First-principles data

| formula | symmetry | case | functional | remark | result |
|---|---|---|---|---|---|
| CdI6RhTl | P312 | - | LDA | doubtful: it includes the strain energy of another functional's geometry | formation energy -0.68 eV/atom |
| β-Mo2N | - | - | vdW-DF-cx | - | density of states within about 0.2 eV of the Fermi level 0.698 states/eV per atom |
| AlLiO8Se2 | C2/m | - | LDA | doubtful: it includes the strain energy of another functional's geometry | formation energy -1.59 eV/atom |
| AgCuIn2Bi2 | F222 | - | HSE | doubtful: it relaxed to a cell whose proportions differ from the given one's by over 8% | lowest optical phonon at the zone centre (negative if imaginary) 40.77 cm⁻¹ |
| AgAlGeS4 | I-4 | - | GGA-PBEsol | - | electron effective mass 0.34 m_e |
| HgMn3Te4 | P1 | -3% uniaxial deformation along [010] | r2SCAN+rVV10 | - | magnetic moment 0.00 μB/atom |
| ZrTiSe6 | Pm | - | r2SCAN+D3(BJ) | - | calculated band gap 0.39 eV |
| HfNiRuSi2 | I-4m2 | - | LDA | - | formation energy -0.77 eV/atom |
| Ge7O16Si | P1 | - | r²SCAN | - | mean distance from Ge to its 4 nearest neighbours 1.739 Å |
| Mg2O7SrTi2 | Imm2 | external pressure of 4 GPa | MS1 | - | volume 10.9 Å³/atom |
| GeSiSn2 | Fmm2 | - | r2SCAN+D3(BJ) | - | density of states within about 0.2 eV of the Fermi level 0.069 states/eV per atom |
| LuZnGa5 | P4/mmm | - | r²SCAN | - | volume 18.3 Å³/atom |
| CuTi2W | P4/mmm | - | EAM (force field) | doubtful: it relaxed to a cell whose proportions differ from the given one's by over 8% | volume 15.8 Å³/atom |
| TiTaV2Ge2 | P4mm | - | SevenNet-0 (machine-learned potential) | - | shear modulus (Hill average) 26.00 GPa; Young's modulus (Hill average) 73.98 GPa; elastic constant C11 163.3 GPa; elastic constant C12 160.2 GPa; elastic constant C13 136.9 GPa; elastic constant C33 252.0 GPa |
| N2SSbTi4 | P-6m2 | - | MACE-MPA-0 (machine-learned potential) | - | elastic constant C44 97.63 GPa; Poisson's ratio (Hill average) 0.274; longitudinal speed of sound in a polycrystal 7.182 km/s; transverse speed of sound in a polycrystal 4.008 km/s; elastic Debye temperature 561.3 K |
| C2GePb5 | R3m | - | GGA-PBEsol | - | calculated band gap 0.00 eV |